DFT results

[optPBE-vdW] In2Ga2Se3Te (No. 8), neutral Te on the Se site (site 2 of 3), pure-element reservoirs, 48-atom supercell (remark: doubtful: it includes the strain energy of another functional's geometry): energy of formation = 0.7 eV
[BEEF-vdW] tetragonal GeP, (1 1 0) slab, 5.0 Å thick film (remark: doubtful: it includes the strain energy of another functional's geometry): specific surface energy = 0.4 J/m^2
[r²SCAN+rVV10] MgNi2H3 (Cmce), (110) surface, 6.0 Å film: work function = 4.1 eV
[DFT-r2SCAN] Zr2MoRh (Fm-3m), neutral Mo-on-Zr antisite, 32-atom cell (remark: doubtful): electronic density of states near the Fermi level (within about 0.4 eV) = 0.649 states/eV per atom
[DD-r²SCANH] WMoS3Te (No. 160): calculated max. energy gap near EF = 0.787 eV, calculated energy gap between occupied and unoccupied states = 0.787 eV
[SCAN] In3AlP2Sb2 (No. 1), Ga substituting for Al (next to 3 P and 1 Sb), site fraction 1/4 (remark: doubtful: it includes the strain energy of another functional's geometry): ΔE_sub = 0.5 eV
[DFT-HSE06] cooperite (PtS), Mg substituting for Pt, 25% Mg-doped: cell length c = 6.200 Å, average distance from the dopant site to its 4 nearest neighbors = 2.445 Å, volumetric strain based on volume per atom = 5.193 %
[DFT-HSE06] Fr2NaAsBr6 (No. 225): calculated band gap Eg = 3.2 eV